Q: What does LDA give for MnWB4 (P21/m) (remark: doubtful: it includes the strain energy of another functional's geometry)?
A: The energy of mixing from MnB2 and WB2 in the R-3m structure is 97.68 meV/atom.